Calculated properties

orthorhombic Pb₈HgAu (#21), -1.5% equibiaxial strain in (010)
functional: PBE
⟨σ∥⟩ (tension positive): -0.544 GPa

tetragonal ordered W₀.₇₅Mo₀.₂₅O₃ (#99), -1.5% equibiaxial strain in (001)
functional: PBEsol
⟨σ∥⟩ (tension positive): -6.603 GPa

SiGe (Cm), -3% biaxial strain in the (010) plane
functional: PBEsol
⟨σ∥⟩ (tension positive): -5.625 GPa

cubic Al₄YPr (#216), +2% equibiaxial strain in (001)
functional: PBE
⟨σ∥⟩ (tension positive): 3.089 GPa